First-principles data

C13H13BrCuN2O2 (space group No. 2); r2SCAN+rVV10 shifted to the HSE06 gap; refractive index at 589 nm (at 21° from a) 1.67; refractive index at 589 nm (at 47° from c) 2.05; refractive index at 589 nm (at 38° from b) 2.60
YMgNpO6 (space group P-31c); r2SCAN shifted to the HSE06 gap; refractive index at 589 nm (across c) 2.21; refractive index at 589 nm (along c) 2.13
PbTl4Se3 (space group No. 130); r2SCAN+rVV10 shifted to the HSE06 gap; refractive index at 589 nm (across c) 4.77; refractive index at 589 nm (along c) 4.94
PbK2CsCl5 (space group No. 71); r2SCAN shifted to the HSE06 gap with spin–orbit coupling; refractive index at 589 nm (along a) 1.88; refractive index at 589 nm (along b) 1.74; refractive index at 589 nm (along c) 1.77
Sn3B4O9 (space group No. 14); r2SCAN shifted to the HSE06 gap; refractive index at 589 nm (along b) 1.96; refractive index at 589 nm (at 10° from c) 1.96; refractive index at 589 nm (at 23° from a) 1.99
Sr2CrPaS6 (space group P21/c); r2SCAN shifted to the HSE06 gap; refractive index at 589 nm (at 14° from a) 2.92; refractive index at 589 nm (at 49° from c) 2.96; refractive index at 589 nm (along b) 2.97
Mo2BiAgO8 (space group No. 82); r2SCAN shifted to the HSE06 gap; refractive index at 589 nm (across c) 2.48; refractive index at 589 nm (along c) 2.35
ScBiK2Se4 (space group No. 10); r2SCAN+rVV10 shifted to the HSE06 gap; refractive index at 589 nm (nearly perpendicular to the ab plane) 2.65; refractive index at 589 nm (along b) 3.09; refractive index at 589 nm (at 3° from a) 3.20
Fe2CaNaSi4O12 (space group No. 1); r2SCAN+U shifted to the HSE06 gap; refractive index at 589 nm (at 30° from a) 1.74; refractive index at 589 nm (at 29° from b) 1.79; refractive index at 589 nm (at 44° from c) 1.82
SnBaNa2Te4 (space group No. 121); r2SCAN+rVV10 shifted to the HSE06 gap; refractive index at 589 nm (across c) 3.23; refractive index at 589 nm (along c) 3.09
C9H6O (space group No. 19); r2SCAN+rVV10 shifted to the HSE06 gap; refractive index at 589 nm (along a) 1.55; refractive index at 589 nm (along b) 1.87; refractive index at 589 nm (along c) 2.53
K3LiPb3O8 (space group R-3m); r2SCAN shifted to the HSE06 gap; refractive index at 589 nm (across c) 2.12; refractive index at 589 nm (along c) 1.97
Lu2PbSe4 (space group No. 62); r2SCAN shifted to the HSE06 gap with spin–orbit coupling; refractive index at 589 nm (along a) 3.29; refractive index at 589 nm (along b) 3.28; refractive index at 589 nm (along c) 3.31
Mo3Ni2K2O12 (space group No. 14); r2SCAN+U shifted to the HSE06 gap; refractive index at 589 nm (at 31° from a) 1.96; refractive index at 589 nm (along b) 1.96; refractive index at 589 nm (at 49° from c) 1.99
Fr2TlZrOF5 (space group I4mm); r2SCAN shifted to the HSE06 gap; refractive index at 589 nm (across c) 1.68; refractive index at 589 nm (along c) 1.79
TlHIBr (space group No. 160); r2SCAN shifted to the HSE06 gap with spin–orbit coupling; refractive index at 589 nm (across c) 1.96; refractive index at 589 nm (along c) 2.19